Calculated properties

crystal, functional, remark, distance to the nearest Rh atom (at its lowest site) [Å], height above the clean surface's outermost atom (at its lowest site) [Å], Bader charge (at its lowest site) [e], magnitude of its Hirshfeld spin moment (at its lowest site) [μB], energy in the hcp hollow less that in the fcc hollow [eV]
single Ni adatom on Rh(111) with both in-plane lattice constants reduced by 1.5%, PBEsol, functionals disagree on its spin, 2.38, 1.84, 0.18, 0.07, 0.026